Simulation summary

| compound | symmetry | case | functional | remark | result | expt. |
|---|---|---|---|---|---|---|
| Ti₂VFe₃ | P6₃/mmc | - | PBEsol | the magnetic order is undecided | largest atom-resolved magnetic moment 0.89 Bohr magnetons; saturation magnetic polarisation Js 0.00 T; absolute spin polarisation at the Fermi level 0.00 %; E(lowest non-FM order) − E(FM) -3 meV per magnetic atom | - |
| Ru₈Si₇As | Pm3̄m | - | r2SCAN | - | center of gravity of the occupied Ru d-projected DOS -3.72 eV | - |
| CsSb(100) slab | P2₁/c | - | r²SCAN+rVV10 | - | γ_surf 0.2 J m⁻² | - |
| Cu₂AuSe₂ | P2₁/c | - | r²SCAN+rVV10 | - | formation enthalpy 0.0 eV per atom | - |
| GdFe3Si2 | P6/mmm | - | LDA | - | turn angle per unit length of the magnetic spiral by the generalized Bloch theorem (GBT) 0 ° per nm | - |
| MoMnC | Pna2₁ | - | r2SCAN | - | ρ_calc 7.73 g cm⁻³; energy above the lowest-energy combination of other phases 65 meV/atom; cohesive energy Ec 5.54 eV per atom; DOS at the Fermi level 0.24 per eV per atom | - |
| CsIn(AsO4)F | Pna21 | - | HSEsol | - | computed Eg 5.0 eV | - |
| Mn4Ni | I4/m | - | r2SCAN | - | spin-spiral energy gain over the lowest collinear state 0.0 meV per magnetic atom; spin rotation per unit length along the spiral propagation direction 0 ° per nm; deviation from collinearity of the nearest mutually rotated spins in the spin spiral 0.00 ° | - |
| CoGaB | Immm | - | r2SCAN | the magnetic order is undecided | magnetization M 0.0 μ_B/atom | - |
| Fe₂F₅ | P1̄ | - | r²SCAN+U | - | shear modulus 25 GPa; Young's modulus (Y) 64 GPa | - |
| SiB₅C | C2/m | - | r2SCAN | - | shear modulus 191 GPa; Young's modulus (Y) 438 GPa | - |
| LiO₂ | Pbca | - | r²SCAN+rVV10 | - | formation enthalpy -1.0 eV per atom | - |
| MnHfO₃ | R3̄ | - | r2SCAN | - | bulk elastic modulus 161 GPa | - |
| Cs₄Ag₂VPS₈ | F222 | - | HSE06 | - | magnetization M 0.0 μ_B/atom | - |
| SrMgPF | P4/nmm | - | r2SCAN | - | formation enthalpy -2.3 eV per atom | - |
| Co₂RhSb₃ | Pmn2₁ | - | r²SCAN+rVV10 | the magnetic order is undecided | magnetization M 0.5 μ_B/atom | - |
| K₁₂Ti₁₃Te₂₆ | R3̄ | - | PBEsol | the magnetic order is undecided | magnetization M 0.2 μ_B/atom | - |
| MgAl2SiO6 | Cmcm | - | r2SCAN | - | magnetization M 0.0 μ_B/atom | - |
| As₂Te₃(0001) slab | R3c | - | r²SCAN+rVV10 | may be polar | γ_surf 0.2 J m⁻² | - |
| Sr₃Y₂Sb₄ | R3c | - | r2SCAN | - | formation enthalpy -1.2 eV per atom | - |
| NaCd₂InS₄(0001) slab | R32 | - | r²SCAN+rVV10 | - | γ_surf 0.2 J m⁻² | - |
| Co | Im-3m | - | r2SCAN | - | bulk elastic modulus 209 GPa | Co (P63/mmc): bulk modulus 191.4 GPa (300 K) |
| TaFe₃Ru₄ | P6̄m2 | double counting: fixed, bands: r2scan, kelvin: 600 | r²SCAN+DMFT at 600 K with a fixed double counting | - | magnetic-ion PDOS normalized to the total DOS at the poorer DMFT gap edge (0 when the gap is absent or determined by a wide band) 0.00 % | - |
| MnRh₃Sb₄ | P2/m | - | r²SCAN+rVV10 | - | average volume per atom 20 A^3/atom | - |